Q: What does r2SCAN give for an O atom (bonded to 1 In and 2 Zn; 2.94 Å from the defect) at interstitial H (charge -1; as H on metal; nearest metals Zn at 1.7 Å, In at 1.9 Å, In at 3.4 Å, Zn at 3.5 Å and Ga at 3.5 Å) in amorphous InGaZnO4 of low density (4.75 g/cm³) (remark: such values missed their lab check; a learned potential made the glass; usually not the lowest form at this charge; includes a lasting rearrangement of the glass)?
A: The oxygen-17 quadrupolar coupling C_Q is 5.13 MHz and the asymmetry ηQ of the quadrupole coupling tensor is 0.67.

Q: What does a collision-limit estimate on PBE0-D3(BJ) give for the gas-phase reaction [Cd(NMe2)2]2 → 2 Cd(NMe2)2 (remark: not checked against measurements)?
A: The maximum possible log10 k∞ at 200 °C, k∞ in s⁻¹ is 5.4, the maximum possible log10 k∞ at 300 °C, k∞ in s⁻¹ is 7.9 and the maximum possible log10 k∞ at 400 °C, k∞ in s⁻¹ is 9.6.

Q: What does DD-RSH-CAM give for Y on Al's site in CuAu-ordered GaAlAs2 in P-4m2 (an ordered alloy)?
A: The Y–As nearest-neighbour bond length for charge 0 is 2.72 Å and the displacement of Y from the lattice site in charge state 0 is 0.03 Å.

Task: estimate the r2SCAN+rVV10 result for the etch step *Ag + *Br → AgBr(g) (the Ag is an adatom, and takes Br from the terrace) on Ag(111) with 0.9×10¹⁴ Br/cm² on its terrace (1.15 nm^2 surface supercell) (remark: not checked against measurements; the saddle may be that of another motion).
Answer: activation barrier 0.06 eV, reverse activation barrier relative to the adsorbed products 0.07 eV and overall barrier including desorption (largest rise from any state to a later one) 2.50 eV

Q: What does binary-encounter-Bethe (BEB) theory on Hartree-Fock orbitals with an ωB97M-V threshold give for gaseous RhF4 (name: rhodium tetrafluoride) (remark: not checked against measurements; Hartree-Fock's electronic state may differ from DFT's)?
A: The peak electron-impact total ionization cross section (TICS) is 7.16 Å² and the electron impact energy at maximum σ_ion is 126 eV.

Task: estimate the rev-vdW-DF2 on r2SCAN+rVV10 geometries result for the reaction Si-C + H2 → Si-H + H-C of one molecule with one Si-C bond in hydrogenated amorphous silicon carbonitride (SiCN:H) with 39% H (modelled as Si36N22C28H54) (at one 1.89 Å bond picked for a low product, with the attacked Si bonded to 1 H, 1 N and 2 C, and the leaving C to 1 H and 3 Si at angles of 90°, 110° and 146° to the bond) (remark: not checked against measurements; the glass is a bond-switching model).
Answer: insertion energy of the intact molecule from the gas phase to a site beside the bond in the empty glass -0.13 eV

Task: estimate the r2SCAN result for an O atom (bonded to 1 In and 3 Zn; 2.77 Å from the defect) at interstitial H (charge -1; as a hydroxyl; nearest metals Zn at 2.3 Å, Zn at 2.4 Å, In at 2.7 Å, Zn at 2.7 Å and Zn at 2.8 Å) in a-In-Zn-O (cation ratio In:Zn = 1:3) (remark: not checked against measurements; a learned potential made the glass; it may ionize in a larger cell; metals trap two of the electrons, and in HSE06 such forms are almost never as stable as charge +1; without the cell's charged background, about 0.2 eV higher per unit of positive charge; with the core hole its sign may differ).
Answer: initial-state O 1s core-level shift (CLS) from the mean O binding energy in the defect-free film -0.34 eV and initial-state ΔBE(O 1s) vs. the same atom without the defect -0.32 eV

Task: estimate the HSE06-D3//r2SCAN+rVV10 result for ZrCp(NMe2)3 adsorbed on hydroxylated wurtzite ZnO(10-10), with 3.0 terminal OH, 3.0 bridging OH and 3.0 H2O per nm² (coverage 0.75 per nm², reacted: ZrC11H24N3 (with H from the surface, on O)) (remark: not checked against measurements; other products may be lower).
Answer: reactive chemisorption energy, gas-phase reference (negative = exothermic) -1.59 eV

Q: What does r2SCAN+rVV10 give for the reaction MoCl5 → MoCl4* + Cl* at a full inhibitor layer of methanethiol (bound by MeSH → CH3S* + ½ H2; 6.2 per nm²), less one molecule per cell, on TiN(100) (clean surface) (simulation cell cross-section 1.78 nm²) (remark: not checked against measurements; the top may be a constrained point on the way into the layer)?
A: The transition-state level, with the zero of energy at the separated reactants is -1.51 eV and the ΔETS, inhibited minus uninhibited surface, each at its best site is 4.12 eV.

Task: estimate the r2SCAN result for an O atom (bonded to 4 Zn at 1.91 to 2.18 Å) in amorphous In-Ga-Zn-O (In:Ga:Zn = 1:1:4) (quenched structure 4, no defects) (remark: such values missed their lab check; a learned potential made the glass; the sign means little, as η is near 1).
Answer: oxygen-17 quadrupolar coupling C_Q -1.07 MHz and asymmetry ηQ of the quadrupole coupling tensor 0.92

Q: What does RPBE//r2SCAN+rVV10 give for the reaction HCl(g) → HCl(surface, split or whole) on (10-10) face of β-Si3N4, initially adsorbate-free, following HCl uptake of 6.8 molecules/nm² (1.32 nm^2 surface supercell) (remark: not checked against measurements; a rebuilt layer, which a real surface needn't reach)?
A: The average reaction energy from zero to this coverage is -2.15 eV and the coverage-averaged reaction energy, 4.5 nm⁻² → this coverage is -0.11 eV.

Task: estimate the transition-state theory on PBE0-D3(BJ) result for the gas-phase reaction P(OiPr)3 + H2O → P(OH)(OiPr)2 + iPrOH (remark: not checked against measurements; the barrier from the reactants' complex may be much higher).
Answer: decadic logarithm of the rate per molecule (s⁻¹) at T = 200 °C with 100 Pa of the co-reactant -15.9, decadic logarithm of the rate per molecule (s⁻¹) at T = 300 °C with 100 Pa of the co-reactant -12.8 and decadic logarithm of the rate per molecule (s⁻¹) at T = 400 °C with 100 Pa of the co-reactant -10.6

Task: estimate the rev-vdW-DF2 result for the reaction cyclo[CCCH2CH2CHCHCHCH2]* → cyclo[CCCH2CH2CCHCHCH2]* + H* on Rh(211) (remark: this method missed its lab check).
Answer: transition-state energy relative to the adsorbed reactant 0.83 eV

Q: What does PBEsol on r2SCAN geometries give for vacancy-mediated migration of Li in cubic nickel monoaluminide in Pm-3m (Al sublattice, paired with V_Al, rich limits at the elemental references or the onset of spontaneous vacancy formation, other compounds not considered) (remark: the same calculation in r2SCAN missed its lab check; an upper bound; diffusion in real samples may be far faster)?
A: The Ni-rich activation energy for diffusion via equilibrium vacancies is 2.96 eV and the Al-rich activation energy for diffusion via equilibrium vacancies is 4.08 eV.

Task: estimate the scalar-relativistic ωB97M-V result for an isolated pair of neutral O and Os atoms (lowest electronic state found, head-on collision, by centre-of-mass energy) (remark: not checked against measurements; lacks spin-orbit coupling, which matters here).
Answer: classical turning point at 1 eV 1.305 Å, classical turning point at 3 eV 1.270 Å, classical turning point at 10 eV 1.185 Å, classical turning point at 30 eV 1.054 Å and classical turning point at 100 eV 0.864 Å

Q: What does r2SCAN+rVV10 give for wurtzite GaN alloyed with Mg and Si at 8.33% and 8.33% of the cation sites, respectively ((0001) film, -2% biaxial strain, one Ga40Mg4Si4N48 SQS)?
A: The average Bader charge of Ga is 1.67 e, the average Bader charge of Mg is 1.69 e, the average Bader charge of Si is 3.15 e and the average Bader charge of N is -1.80 e.